Computed values

Task: estimate the r2SCAN with spin–orbit coupling + Boltzmann transport with a constant mean free path result for LuTl3 in Pm-3m (r2SCAN structure) (remark: not checked against measurements).
Answer: orbital MR (B ⊥ I, Bλ = 100 T nm, three-axis average) 2.3 %, orbital MR (B ⊥ I, Bλ = 1000 T nm, three-axis average) 47 %, longitudinal orbital magnetoresistance Δρ/ρ at Bℓ = 100 T nm, averaged over three axes 1.4 % and longitudinal orbital magnetoresistance Δρ/ρ at Bℓ = 1000 T nm, averaged over three axes 30 %

Q: What does HSE06 + Boltzmann transport with a constant mean free path give for Ru₃La₂Ge₅ in No. 72 (r2SCAN structure, axes c < a < b) (remark: not checked against measurements)?
A: The orbital MR (B ⊥ I, Bλ = 100 T nm, three-axis average) is 7.3 %, the orbital MR (B ⊥ I, Bλ = 1000 T nm, three-axis average) is 160 %, the longitudinal orbital magnetoresistance Δρ/ρ at Bℓ = 100 T nm, averaged over three axes is 3.6 % and the longitudinal orbital magnetoresistance Δρ/ρ at Bℓ = 1000 T nm, averaged over three axes is 34 %.

Task: estimate the LAK + Boltzmann transport with a constant mean free path result for YCuPb in P63mc (r2SCAN structure) (remark: not checked against measurements).
Answer: orbital MR (B ⊥ I, Bλ = 100 T nm, three-axis average) 1.2 %, orbital MR (B ⊥ I, Bλ = 1000 T nm, three-axis average) 83 %, longitudinal orbital magnetoresistance Δρ/ρ at Bℓ = 100 T nm, averaged over three axes 0.20 % and longitudinal orbital magnetoresistance Δρ/ρ at Bℓ = 1000 T nm, averaged over three axes 6.7 %

Task: estimate the PBEsol + Boltzmann transport with a constant mean free path result for CuBaN in No. 15 (r2SCAN structure, axes b < c < a) (remark: not checked against measurements; its Fermi surface is small, so slight doping could change this greatly; it has a gap, or nearly one, in some functional, so may be no metal).
Answer: orbital MR (B ⊥ I, Bλ = 100 T nm, three-axis average) 5.6 %, orbital MR (B ⊥ I, Bλ = 1000 T nm, three-axis average) 190 %, longitudinal orbital magnetoresistance Δρ/ρ at Bℓ = 100 T nm, averaged over three axes 2.1 % and longitudinal orbital magnetoresistance Δρ/ρ at Bℓ = 1000 T nm, averaged over three axes 18 %

Q: What does r2SCAN with spin–orbit coupling + Boltzmann transport with a constant mean free path give for ZrAs2 in Pnma (r2SCAN structure, axes b < a < c) (remark: not checked against measurements)?
A: The orbital MR (B ⊥ I, Bλ = 100 T nm, three-axis average) is 4.2 %, the orbital MR (B ⊥ I, Bλ = 1000 T nm, three-axis average) is 110 %, the longitudinal orbital magnetoresistance Δρ/ρ at Bℓ = 100 T nm, averaged over three axes is 1.2 % and the longitudinal orbital magnetoresistance Δρ/ρ at Bℓ = 1000 T nm, averaged over three axes is 22 %.

Task: estimate the PBEsol + Boltzmann transport with a constant mean free path result for Ni₃La₇ in No. 186 (r2SCAN structure) (remark: not checked against measurements).
Answer: orbital MR (B ⊥ I, Bλ = 100 T nm, three-axis average) 6.0 %, orbital MR (B ⊥ I, Bλ = 1000 T nm, three-axis average) 130 %, longitudinal orbital magnetoresistance Δρ/ρ at Bℓ = 100 T nm, averaged over three axes 2.7 % and longitudinal orbital magnetoresistance Δρ/ρ at Bℓ = 1000 T nm, averaged over three axes 36 %

Q: What does r2SCAN with spin–orbit coupling + Boltzmann transport with a constant mean free path give for Nb₂CP MAX phase (r2SCAN structure) (remark: not checked against measurements)?
A: The orbital MR (B ⊥ I, Bλ = 100 T nm, three-axis average) is 2.0 %, the orbital MR (B ⊥ I, Bλ = 1000 T nm, three-axis average) is 50 %, the longitudinal orbital magnetoresistance Δρ/ρ at Bℓ = 100 T nm, averaged over three axes is 0.41 % and the longitudinal orbital magnetoresistance Δρ/ρ at Bℓ = 1000 T nm, averaged over three axes is 11 %.

Task: estimate the r2SCAN + Boltzmann transport with a constant mean free path result for Pd₄La₃Ge₄ in No. 71 (r2SCAN structure, axes a < b < c) (remark: not checked against measurements).
Answer: orbital MR (B ⊥ I, Bλ = 100 T nm, three-axis average) 2.9 %, orbital MR (B ⊥ I, Bλ = 1000 T nm, three-axis average) 71 %, longitudinal orbital magnetoresistance Δρ/ρ at Bℓ = 100 T nm, averaged over three axes 0.99 % and longitudinal orbital magnetoresistance Δρ/ρ at Bℓ = 1000 T nm, averaged over three axes 15 %

Task: estimate the LAK + Boltzmann transport with a constant mean free path result for NiLaSb in No. 194 (r2SCAN structure) (remark: not checked against measurements).
Answer: orbital MR (B ⊥ I, Bλ = 100 T nm, three-axis average) 1.4 %, orbital MR (B ⊥ I, Bλ = 1000 T nm, three-axis average) 49 %, longitudinal orbital magnetoresistance Δρ/ρ at Bℓ = 100 T nm, averaged over three axes 0.053 % and longitudinal orbital magnetoresistance Δρ/ρ at Bℓ = 1000 T nm, averaged over three axes 0.94 %

Task: estimate the LAK + Boltzmann transport with a constant mean free path result for Pb₂Y in No. 63 (r2SCAN structure, axes c < a < b) (remark: not checked against measurements).
Answer: orbital MR (B ⊥ I, Bλ = 100 T nm, three-axis average) 2.7 %, orbital MR (B ⊥ I, Bλ = 1000 T nm, three-axis average) 58 %, longitudinal orbital magnetoresistance Δρ/ρ at Bℓ = 100 T nm, averaged over three axes 1.4 % and longitudinal orbital magnetoresistance Δρ/ρ at Bℓ = 1000 T nm, averaged over three axes 27 %

Q: What does HSE06 + Boltzmann transport with a constant mean free path give for Sc2RuSi2 in C2/m (r2SCAN structure, axes b < c < a) (remark: not checked against measurements)?
A: The orbital MR (B ⊥ I, Bλ = 100 T nm, three-axis average) is 2.3 %, the orbital MR (B ⊥ I, Bλ = 1000 T nm, three-axis average) is 75 %, the longitudinal orbital magnetoresistance Δρ/ρ at Bℓ = 100 T nm, averaged over three axes is 1.2 % and the longitudinal orbital magnetoresistance Δρ/ρ at Bℓ = 1000 T nm, averaged over three axes is 28 %.

Task: estimate the PBEsol + Boltzmann transport with a constant mean free path result for Bi₉I₂ in No. 11 (r2SCAN structure, axes b < a < c) (remark: not checked against measurements; without dispersion, so weakly bound layers or chains may lie too far apart).
Answer: orbital MR (B ⊥ I, Bλ = 100 T nm, three-axis average) 4.7 %, orbital MR (B ⊥ I, Bλ = 1000 T nm, three-axis average) 110 %, longitudinal orbital magnetoresistance Δρ/ρ at Bℓ = 100 T nm, averaged over three axes 2.6 % and longitudinal orbital magnetoresistance Δρ/ρ at Bℓ = 1000 T nm, averaged over three axes 42 %

Task: estimate the HSE06 + Boltzmann transport with a constant mean free path result for Cu₅As₂ in No. 72 (r2SCAN structure, axes c < a < b) (remark: not checked against measurements).
Answer: orbital MR (B ⊥ I, Bλ = 100 T nm, three-axis average) 2.6 %, orbital MR (B ⊥ I, Bλ = 1000 T nm, three-axis average) 63 %, longitudinal orbital magnetoresistance Δρ/ρ at Bℓ = 100 T nm, averaged over three axes 1.9 % and longitudinal orbital magnetoresistance Δρ/ρ at Bℓ = 1000 T nm, averaged over three axes 38 %

Task: estimate the r2SCAN + Boltzmann transport with a constant mean free path result for Sc3SnB in Pm-3m (r2SCAN structure) (remark: not checked against measurements).
Answer: orbital MR (B ⊥ I, Bλ = 100 T nm, three-axis average) 7.6 %, orbital MR (B ⊥ I, Bλ = 1000 T nm, three-axis average) 160 %, longitudinal orbital magnetoresistance Δρ/ρ at Bℓ = 100 T nm, averaged over three axes 4.2 % and longitudinal orbital magnetoresistance Δρ/ρ at Bℓ = 1000 T nm, averaged over three axes 43 %

Q: What does LAK + Boltzmann transport with a constant mean free path give for HfCuSi2 in P4/nmm (r2SCAN structure) (remark: not checked against measurements)?
A: The orbital MR (B ⊥ I, Bλ = 100 T nm, three-axis average) is 2.1 %, the orbital MR (B ⊥ I, Bλ = 1000 T nm, three-axis average) is 53 %, the longitudinal orbital magnetoresistance Δρ/ρ at Bℓ = 100 T nm, averaged over three axes is 1.2 % and the longitudinal orbital magnetoresistance Δρ/ρ at Bℓ = 1000 T nm, averaged over three axes is 19 %.

Task: estimate the r2SCAN + Boltzmann transport with a constant mean free path result for Cu₄Bi₅S₁₀ in No. 12 (r2SCAN structure, axes b < c < a) (remark: not checked against measurements).
Answer: orbital MR (B ⊥ I, Bλ = 100 T nm, three-axis average) 3.8 %, orbital MR (B ⊥ I, Bλ = 1000 T nm, three-axis average) 88 %, longitudinal orbital magnetoresistance Δρ/ρ at Bℓ = 100 T nm, averaged over three axes 2.1 % and longitudinal orbital magnetoresistance Δρ/ρ at Bℓ = 1000 T nm, averaged over three axes 32 %

Task: estimate the HSE06 + Boltzmann transport with a constant mean free path result for ZrTe₃ (zirconium tritelluride) in No. 11 (r2SCAN structure, axes b < a < c) (remark: not checked against measurements; without dispersion, so weakly bound layers or chains may lie too far apart).
Answer: orbital MR (B ⊥ I, Bλ = 100 T nm, three-axis average) 2.9 %, orbital MR (B ⊥ I, Bλ = 1000 T nm, three-axis average) 61 %, longitudinal orbital magnetoresistance Δρ/ρ at Bℓ = 100 T nm, averaged over three axes 1.3 % and longitudinal orbital magnetoresistance Δρ/ρ at Bℓ = 1000 T nm, averaged over three axes 16 %

Task: estimate the HSE06 + Boltzmann transport with a constant mean free path result for Re₂Zr in No. 194 (r2SCAN structure) (remark: not checked against measurements).
Answer: orbital MR (B ⊥ I, Bλ = 100 T nm, three-axis average) 0.96 %, orbital MR (B ⊥ I, Bλ = 1000 T nm, three-axis average) 33 %, longitudinal orbital magnetoresistance Δρ/ρ at Bℓ = 100 T nm, averaged over three axes 0.30 % and longitudinal orbital magnetoresistance Δρ/ρ at Bℓ = 1000 T nm, averaged over three axes 6.3 %

Task: estimate the LAK + Boltzmann transport with a constant mean free path result for Au₂Sr₃ in No. 148 (r2SCAN structure) (remark: not checked against measurements).
Answer: orbital MR (B ⊥ I, Bλ = 100 T nm, three-axis average) 5.2 %, orbital MR (B ⊥ I, Bλ = 1000 T nm, three-axis average) 97 %, longitudinal orbital magnetoresistance Δρ/ρ at Bℓ = 100 T nm, averaged over three axes 3.1 % and longitudinal orbital magnetoresistance Δρ/ρ at Bℓ = 1000 T nm, averaged over three axes 40 %

Q: What does LAK + Boltzmann transport with a constant mean free path give for SnCu₄Sc in No. 216 (r2SCAN structure) (remark: not checked against measurements; the lattice has imaginary phonons at 295 K in one or more functionals)?
A: The orbital MR (B ⊥ I, Bλ = 100 T nm, three-axis average) is 1.5 %, the orbital MR (B ⊥ I, Bλ = 1000 T nm, three-axis average) is 31 %, the longitudinal orbital magnetoresistance Δρ/ρ at Bℓ = 100 T nm, averaged over three axes is 0.86 % and the longitudinal orbital magnetoresistance Δρ/ρ at Bℓ = 1000 T nm, averaged over three axes is 14 %.

Task: estimate the PBEsol + Boltzmann transport with a constant mean free path result for Pd₄Nb₅As₄ in No. 87 (r2SCAN structure) (remark: not checked against measurements).
Answer: orbital MR (B ⊥ I, Bλ = 100 T nm, three-axis average) 2.3 %, orbital MR (B ⊥ I, Bλ = 1000 T nm, three-axis average) 66 %, longitudinal orbital magnetoresistance Δρ/ρ at Bℓ = 100 T nm, averaged over three axes 0.89 % and longitudinal orbital magnetoresistance Δρ/ρ at Bℓ = 1000 T nm, averaged over three axes 20 %

Task: estimate the LAK + Boltzmann transport with a constant mean free path result for GaCuHf in No. 194 (r2SCAN structure) (remark: not checked against measurements; the lattice has imaginary phonons at 295 K in one or more functionals).
Answer: orbital MR (B ⊥ I, Bλ = 100 T nm, three-axis average) 1.8 %, orbital MR (B ⊥ I, Bλ = 1000 T nm, three-axis average) 37 %, longitudinal orbital magnetoresistance Δρ/ρ at Bℓ = 100 T nm, averaged over three axes 1.0 % and longitudinal orbital magnetoresistance Δρ/ρ at Bℓ = 1000 T nm, averaged over three axes 17 %

Q: What does r2SCAN with spin–orbit coupling + Boltzmann transport with a constant mean free path give for IrSc₂ in No. 227 (r2SCAN structure) (remark: not checked against measurements)?
A: The orbital MR (B ⊥ I, Bλ = 100 T nm, three-axis average) is 2.4 %, the orbital MR (B ⊥ I, Bλ = 1000 T nm, three-axis average) is 72 %, the longitudinal orbital magnetoresistance Δρ/ρ at Bℓ = 100 T nm, averaged over three axes is 0.95 % and the longitudinal orbital magnetoresistance Δρ/ρ at Bℓ = 1000 T nm, averaged over three axes is 17 %.

Q: What does HSE06 + Boltzmann transport with a constant mean free path give for NiMoP₈ in No. 163 (r2SCAN structure) (remark: not checked against measurements; its Fermi surface is small, so slight doping could change this greatly; this method found a gap on its coarse mesh, which may be false)?
A: The orbital MR (B ⊥ I, Bλ = 100 T nm, three-axis average) is 12 %, the orbital MR (B ⊥ I, Bλ = 1000 T nm, three-axis average) is 410 %, the longitudinal orbital magnetoresistance Δρ/ρ at Bℓ = 100 T nm, averaged over three axes is 7.6 % and the longitudinal orbital magnetoresistance Δρ/ρ at Bℓ = 1000 T nm, averaged over three axes is 83 %.